When the band of the symmetric N-C stretch of CH3 bonded to N (mixed with the torsion of OH bonded to Si; the lower in wavenumber of 2 such; one mode per cell) at the reacting site after the step O-SiMe3* + SiH(NMe2)3 → O-SiH(NMe2)2* + SiMe3(NMe2) (earlier: SiMe3(NMe2) binds at O-H and loses NMe2 as HNMe2) on hydroxylated (101) face of α-cristobalite SiO₂ with 4.9 OH nm⁻² present as single silanols (cell area 1.6 nm²) is calculated with rev-vdW-DF2 (remark: not checked against measurements; the product may have lower forms), the infrared intensity (per cell, field normal to the surface) is 11 km/mol.